[r²SCAN] monoclinic Sc6S5 (C2/m, #12): surface energy of the lowest termination of the easiest face = 0.70 J/m², work function of the lowest termination of the easiest face = 2.80 eV
[r²SCAN] monoclinic strontium gallate (SrGa2O4) (P2_1/c, #14): surface energy of the lowest termination of the easiest face = 0.98 J/m²
[r²SCAN] hexagonal HfTiAl (P6_3/mmc, #194): surface energy of the lowest termination of the easiest face = 2.00 J/m², work function of the lowest termination of the easiest face = 4.24 eV
[r2SCAN+rVV10] Pd3CuGa (Cmcm): surface energy of the lowest termination of the easiest face = 1.76 J/m², work function of the lowest termination of the easiest face = 4.94 eV
[r²SCAN] orthorhombic HfMnGe (Pnma, #62): surface energy of the lowest termination of the easiest face = 1.66 J/m²
[r2SCAN+rVV10] La5Sb4S (I4/m): surface energy of the lowest termination of the easiest face = 0.67 J/m², work function of the lowest termination of the easiest face = 3.40 eV
[r2SCAN+rVV10] tetragonal La2Rh4SnSb3 (P-4m2, #115): surface energy of the lowest termination of the easiest face = 1.12 J/m²
[r2SCAN+rVV10] orthorhombic La3Sb2S (Fddd, #70): surface energy of the lowest termination of the easiest face = 0.67 J/m², work function of the lowest termination of the easiest face = 3.16 eV
[r2SCAN+rVV10] orthorhombic HfBeB4 (Cmmm, #65): surface energy of the lowest termination of the easiest face = 2.29 J/m², work function of the lowest termination of the easiest face = 4.66 eV